First-principles data

| compound | space group | case | theory | remark | result |
|---|---|---|---|---|---|
| Ag2HgGeTe2S2 | Fmm2 | no spin | r2SCAN meta-GGA | - | ρ_calc 6.06 g/cm³; E_coh 2.74 eV/atom; electronic density of states at the Fermi level N(E_F) 0.007 per eV per atom |
| CaSn2O3 | Pnma | - | r2SCAN+rVV10 | - | E_form -2.0 eV/atom |
| tetragonal PrCuAsO | P4/nmm, no. 129 | - | HSE06 hybrid DFT | - | ρ_calc 6.91 g/cm³; energy above the convex hull of competing phases 33 meV atom⁻¹ |
| trigonal TaV2C | P-3m1, no. 164 | - | r2SCAN meta-GGA | - | ρ_calc 9.56 g/cm³; energy above the convex hull of competing phases 190 meV atom⁻¹; E_coh 6.53 eV/atom; electronic density of states at the Fermi level N(E_F) 0.82 per eV per atom |
| (10-11)-oriented CaAl2Si2-type BaCd2As2 surface | - | - | r2SCAN+rVV10 | - | valence band maximum below the vacuum level 3.8 eV |
| tetragonal Pt8Ga | I4/mmm, no. 139 | - | r2SCAN meta-GGA | - | ρ_calc 19.90 g/cm³; energy above the convex hull of competing phases 8 meV atom⁻¹; E_coh 5.55 eV/atom; electronic density of states at the Fermi level N(E_F) 1.00 per eV per atom |
| monoclinic ordered Ga0.125Al0.875N | Cm, no. 8 | - | r2SCAN meta-GGA | - | Wulff area ratio A_{hkl}/A_total for the dominant form 25 % |
| kesterite Ag2ZnGeSe4 | - | - | r2SCAN+rVV10 | - | calculated direct band gap 0.68 eV |
| monoclinic K2Pt2Sn | C2/c, no. 15 | - | r2SCAN+rVV10 | - | B_0 51 GPa |
| Y3Cu4Sn4 | Immm | - | r2SCAN+rVV10 | - | rigidity modulus 54 GPa; modulus of elasticity in tension 136 GPa |
| hexagonal Hf2AuN | P6_3/mmc, no. 194 | Cl_i defect | r2SCAN meta-GGA | with the framework broken | Cl binding energy (one added atom) -0.77 eV |
| rhombohedral Sc2(CN2)3 | R-3c, no. 167 | - | r2SCANh | - | E_form -0.9 eV/atom |
| tetragonal Mn31VN32 | I4/mmm, no. 139 | - | r2SCAN meta-GGA | - | ρ_calc 6.23 g/cm³; E_coh 4.63 eV/atom; electronic density of states at the Fermi level N(E_F) 0.313 per eV per atom |
| cubic LiEr3In4 | Im-3m, no. 229 | - | r2SCAN+rVV10 | - | E_form -0.5 eV/atom |
| monoclinic InAl2P3 | Cc, no. 9 | Fe_i defect | the study of a defect (r2SCAN, against HSE06's band edges) | - | E_f(defect) at E_F = (E_V + E_C)/2 for the most favorable chemical potentials 2.11 eV; formation energy of the interstitial with the Fermi level at midgap, referenced to the pure element 1.96 eV |
| orthorhombic ZrCoSi | Pnma, no. 62 | - | r2SCAN meta-GGA | the magnetic order is undecided | maximum atomic magnetic moment μ_max 0.85 Bohr magnetons; saturation magnetization 0.21 T; absolute value of the spin polarization at E_F 15 %; energy change from FM to the most stable non-FM ordering 1 meV per magnetic atom |
| monoclinic In31WTe16S32 | Cm, no. 8 | - | r2SCAN+rVV10 | - | rigidity modulus 13 GPa; modulus of elasticity in tension 32 GPa |
| orthorhombic Ga2VO4 | Imma, no. 74 | - | r2SCAN+U+rVV10 | - | E_form -2.2 eV/atom |
| triclinic In5SnSb3Te | P1, no. 1 | - | HSE06 hybrid DFT | - | calculated direct band gap 0.30 eV |
| tetragonal Ca4ZnO5 | I4, no. 79 | - | r2SCAN meta-GGA | - | self-trapped hole level depth 1.85 eV; self-trapping energy E_ST of a hole 0.976 eV |
| monoclinic CuRh(SO4)2 | C2/m, no. 12 | - | HSE06 hybrid DFT | - | E_form -1.1 eV/atom |
| cubic Zr3Al2N | P4_132, no. 213 | - | r2SCAN meta-GGA | - | ρ_calc 5.64 g/cm³; energy above the convex hull of competing phases 56 meV atom⁻¹; E_coh 5.81 eV/atom; electronic density of states at the Fermi level N(E_F) 0.45 per eV per atom |
| monoclinic Fe5RhAl6 | P2/m, no. 10 | - | r2SCAN meta-GGA | - | magnetic moment per atom 0.6 μB per atom |
| alpha-MnMoO4 | - | - | r2SCAN meta-GGA | - | maximum atomic magnetic moment μ_max 4.07 Bohr magnetons; saturation magnetization 0.00 T; energy change from FM to the most stable non-FM ordering -13 meV per magnetic atom |